An O atom (bonded to 2 In, 1 Ga and 1 Zn; 3.69 Å from the defect) at an O vacancy (charge 0; the missing O was bonded to 1 In and 3 Ga; nearest metals Ga at 1.8 Å, Ga at 2.3 Å, Ga at 2.3 Å, In at 2.4 Å and Ga at 3.6 Å) in amorphous InGaZnO4 was studied in HSE06 on r2SCAN geometries (remark: such values missed their lab check; a learned potential made the glass; it may ionize in a larger cell), where its ¹⁷O quadrupolar coupling constant C_Q equals 2.83 MHz. An O atom (bonded to 1 In, 2 Ga and 1 Zn; 2.72 Å from the defect) at interstitial H (charge +1; as a hydroxyl; nearest metals Ga at 2.5 Å, In at 2.7 Å, Zn at 2.7 Å, In at 2.9 Å and Ga at 2.9 Å) in amorphous In-Ga-Zn oxide (In:Ga:Zn = 1:2:1) was studied in LAK on r2SCAN geometries (remark: such values missed their lab check; a learned potential made the glass), where its ¹⁷O quadrupolar coupling constant C_Q equals 4.30 MHz. Within LAK on r2SCAN geometries, an O atom (bonded to 2 In and 2 Ga at 1.88 to 2.38 Å) in amorphous InGaO_x (In/Ga = 2/1) (pristine, quenched model 1) (remark: such values missed their lab check; a learned potential made the glass) is found to have a ¹⁷O quadrupolar coupling constant C_Q of -2.00 MHz. An O atom (bonded to 4 Zn; 3.77 Å from the defect) at an O vacancy holding two H (charge +2; as one H on metal and a hydroxyl; the missing O was bonded to 1 Ga and 2 Zn; nearest metals Ga at 1.8 Å, Zn at 1.9 Å, Zn at 2.9 Å, Ga at 3.3 Å and Zn at 3.4 Å) in amorphous mixed oxide of indium, gallium and zinc in the atomic proportions 1:1:4 was studied in LAK on r2SCAN geometries (remark: such values missed their lab check; a learned potential made the glass), where its ¹⁷O quadrupolar coupling constant C_Q equals 4.26 MHz. Within LAK on r2SCAN geometries, an O atom (bonded to 4 Zn; 2.79 Å from the defect) at interstitial H (charge -1; as H on metal; nearest metals Zn at 1.6 Å, Zn at 1.7 Å, Zn at 2.7 Å, Zn at 3.0 Å and Zn at 3.0 Å) in amorphous mixed oxide of indium, gallium and zinc in the atomic proportions 1:3:6 (remark: such values missed their lab check; a learned potential made the glass; usually not the lowest form at this charge) is found to have a ¹⁷O quadrupolar coupling constant C_Q of -2.34 MHz. Within LAK on r2SCAN geometries, an O atom (bonded to 4 Zn; 3.41 Å from the defect) at an O vacancy (charge 0; the missing O was bonded to 2 In and 2 Zn; nearest metals Zn at 2.1 Å, In at 2.3 Å, Zn at 2.3 Å, In at 2.5 Å and Zn at 2.9 Å) in amorphous mixed oxide of indium, gallium and zinc in the atomic proportions 5:1:6 (remark: such values missed their lab check; a learned potential made the glass; it may ionize in a larger cell) is found to have a ¹⁷O quadrupolar coupling constant C_Q of 1.65 MHz. An O atom (bonded to 3 In; 3.32 Å from the defect) at interstitial H (charge -1; as a hydroxyl; nearest metals In at 2.7 Å, In at 2.8 Å, In at 2.8 Å, In at 2.8 Å and In at 2.9 Å) in amorphous InZnO_x (In/Zn = 5/1) was studied in DFT-r2SCAN (remark: such values missed their lab check; a learned potential made the glass; metals trap two of the electrons, and in HSE06 such forms are almost never as stable as charge +1; includes a lasting rearrangement of the glass), where its ¹⁷O quadrupolar coupling constant C_Q equals 4.97 MHz and its electric-field-gradient (EFG) asymmetry η equals 0.24. Within r2SCAN with semicore states, an O atom (bonded to 3 In and 1 Ga at 2.00 to 2.26 Å) in amorphous mixed oxide of indium, gallium and zinc in the atomic proportions 2:1:1 (pristine, quenched model 6) (remark: such values missed their lab check; a learned potential made the glass) is found to have a ¹⁷O quadrupolar coupling constant C_Q of -1.48 MHz. An O atom (bonded to 2 Ga and 1 Zn at 1.81 to 1.96 Å) in amorphous GaZnO_x (Ga/Zn = 2/1) (pristine, quenched model 1) was studied in LAK on r2SCAN geometries (remark: such values missed their lab check; a learned potential made the glass), where its ¹⁷O quadrupolar coupling constant C_Q equals 4.85 MHz. An O atom (bonded to 1 In and 3 Zn; 3.30 Å from the defect) at an O vacancy (charge +2; the missing O was bonded to 1 In, 1 Ga and 1 Zn; nearest metals Zn at 2.4 Å, In at 2.9 Å, Ga at 3.2 Å, Ga at 3.3 Å and Ga at 3.4 Å) in amorphous In-Ga-Zn oxide (In:Ga:Zn = 1:3:2) was studied in HSE06 on r2SCAN geometries (remark: such values missed their lab check; a learned potential made the glass), where its ¹⁷O quadrupolar coupling constant C_Q equals -2.29 MHz. Within LAK on r2SCAN geometries, an O atom (bonded to 1 In, 2 Ga and 1 Zn; 2.99 Å from the defect) at an O vacancy (charge +2; the missing O was bonded to 2 Ga and 1 Zn; nearest metals Zn at 2.1 Å, Ga at 2.3 Å, Ga at 2.8 Å, Zn at 3.1 Å and In at 3.1 Å) in amorphous mixed oxide of indium, gallium and zinc in the atomic proportions 2:1:2 (remark: such values missed their lab check; a learned potential made the glass) is found to have a ¹⁷O quadrupolar coupling constant C_Q of -2.16 MHz. An O atom (bonded to 2 Ga and 2 Zn; 3.07 Å from the defect) at an O vacancy (charge 0; the missing O was bonded to 2 In and 1 Ga; nearest metals In at 1.7 Å, In at 2.3 Å, Ga at 2.4 Å, Ga at 3.1 Å and Zn at 3.5 Å) in amorphous mixed oxide of indium, gallium and zinc in the atomic proportions 3:1:2 was studied in DFT-r2SCAN (remark: such values missed their lab check; a learned potential made the glass; it may ionize in a larger cell), where its ¹⁷O quadrupolar coupling constant C_Q equals -3.14 MHz and its electric-field-gradient (EFG) asymmetry η equals 0.65.